DFT results

We ran r²SCAN on TaWGeC (#186) and found that its mass per unit volume is 13.64 g/cm^3, its energy above the lowest-energy combination of other phases is 164 meV atom⁻¹, its cohesive energy is 7.03 eV atom⁻¹ and its DOS at the Fermi level is 0.42 per eV per atom.
When Cs3RbO2 (#160) is calculated with r2SCAN+rVV10, the mass per unit volume is 4.59 g/cm^3, the energy above the lowest-energy combination of other phases is 16 meV atom⁻¹ and the cohesive energy is 2.64 eV atom⁻¹.
We ran r²SCAN on InAlTe3 (Cm) and found that its mass per unit volume is 4.37 g/cm^3 and its cohesive energy is 3.04 eV atom⁻¹.
We ran PBE on LaIrCuGe2 (#129) and found that its mass per unit volume is 9.42 g/cm^3, its cohesive energy is 5.17 eV atom⁻¹ and its DOS at the Fermi level is 0.51 per eV per atom.
We ran r²SCAN on Ag5Pb2O6 (#5) and found that its mass per unit volume is 8.40 g/cm^3, its energy above the lowest-energy combination of other phases is 81 meV atom⁻¹, its cohesive energy is 3.34 eV atom⁻¹ and its DOS at the Fermi level is 0.10 per eV per atom.
When Zr2NiAs (Pmmn) is calculated with r²SCAN, the mass per unit volume is 7.45 g/cm^3, the energy above the lowest-energy combination of other phases is 5 meV atom⁻¹, the cohesive energy is 5.65 eV atom⁻¹ and the DOS at the Fermi level is 0.56 per eV per atom.
Experiment gives MnS (Fm-3m) a cohesive energy of 4.03 eV per atom. Experiment gives MnS (α, cubic, Fm-3m) a density of 4 g/cm³ (298 K). When MnS (#136) is calculated with r2SCAN+rVV10, the mass per unit volume is 3.31 g/cm^3, the energy above the lowest-energy combination of other phases is 36 meV atom⁻¹ and the cohesive energy is 4.34 eV atom⁻¹.
When Fe4O3(AsO4)2 (P-1) is measured, the density is 4.87 g/cm³ (angelellite). We ran r2SCAN+U on angelellite (Fe4O3(AsO4)2) and found that its mass per unit volume is 4.78 g/cm^3.
When RhO(OH) (#160) is calculated with optB86b-vdW, the mass per unit volume is 6.06 g/cm^3 and the energy above the lowest-energy combination of other phases is 55 meV atom⁻¹.
When Li2NiSn (#216) is calculated with r²SCAN, the mass per unit volume is 5.53 g/cm^3, the energy above the lowest-energy combination of other phases is 11 meV atom⁻¹, the cohesive energy is 3.09 eV atom⁻¹ and the DOS at the Fermi level is 0.42 per eV per atom.
When Cs2SbF5 (#8) is calculated with r²SCAN, the mass per unit volume is 4.70 g/cm^3 and the cohesive energy is 3.86 eV atom⁻¹.
When Ba2GdTaSe6 (P21/c) is calculated with PBE, the mass per unit volume is 6.12 g/cm^3, the energy above the lowest-energy combination of other phases is 40 meV atom⁻¹ and the cohesive energy is 4.68 eV atom⁻¹.
We ran r2SCAN+rVV10 on LiCu3O4 (#12) and found that its mass per unit volume is 5.70 g/cm^3, its energy above the lowest-energy combination of other phases is 66 meV atom⁻¹ and its cohesive energy is 4.17 eV atom⁻¹.
When La2BiH3 (#164) is calculated with r²SCAN, the mass per unit volume is 7.14 g/cm^3, the energy above the lowest-energy combination of other phases is 32 meV atom⁻¹ and the cohesive energy is 3.72 eV atom⁻¹.
We ran vdW-DF-cx on LiPb2NbO5 (Pmm2) and found that its mass per unit volume is 7.37 g/cm^3.
When Cu2Cr5Se8 (#6) is calculated with r2SCAN+rVV10, the mass per unit volume is 5.86 g/cm^3, the cohesive energy is 3.92 eV atom⁻¹ and the DOS at the Fermi level is 0.194 per eV per atom.
When BaBiO2Br (#65) is calculated with r2SCAN+rVV10, the mass per unit volume is 6.59 g/cm^3, the energy above the lowest-energy combination of other phases is 32 meV atom⁻¹ and the cohesive energy is 4.55 eV atom⁻¹.
When Pt5Sn2 (#123) is calculated with PBE, the mass per unit volume is 15.96 g/cm^3, the cohesive energy is 5.21 eV atom⁻¹ and the DOS at the Fermi level is 0.20 per eV per atom.
We ran PBE on wolframite NiWO4 and found that its mass per unit volume is 7.82 g/cm^3, its energy above the lowest-energy combination of other phases is 52 meV atom⁻¹ and its cohesive energy is 5.95 eV atom⁻¹.
We ran r²SCAN on SrRh2Ga2 (I4/mmm) and found that its mass per unit volume is 7.47 g/cm^3, its energy above the lowest-energy combination of other phases is -56 meV atom⁻¹, its cohesive energy is 4.43 eV atom⁻¹ and its DOS at the Fermi level is 0.25 per eV per atom.
When LiCoFe4O8 (R3m) is calculated with r2SCAN+U, the mass per unit volume is 4.82 g/cm^3 and the energy above the lowest-energy combination of other phases is 46 meV atom⁻¹.
When Lu2NiIn (#225) is calculated with r²SCAN, the mass per unit volume is 10.13 g/cm^3, the cohesive energy is 4.29 eV atom⁻¹ and the DOS at the Fermi level is 0.43 per eV per atom.
When NdAlH6 (#148) is calculated with r²SCAN, the mass per unit volume is 4.03 g/cm^3.
When TlMnO2 (#2) is calculated with PBEsol, the mass per unit volume is 7.45 g/cm^3.